compound  symmetry  case  theory  remark  principal ¹³⁹La hyperfine coupling of smallest magnitude [MHz]  ¹³⁹La A-tensor principal component (intermediate in magnitude) [MHz]  ¹³⁹La A-tensor principal component (largest in magnitude) [MHz]
hexagonal La2O3  P-3m1  Ge on La's site next to N on O's site, charge +3, spin 1/2, on the O site with 4 La at a mean 2.39 Å, about C1 symmetry, nucleus: La with 6 O at 2.29 to 2.76 Å and 1 N at 2.71 Å, 2.71 Å from the atom with the most spin  HSE06  the isotropic part lacks core polarization  2.49  -8.54  -10.6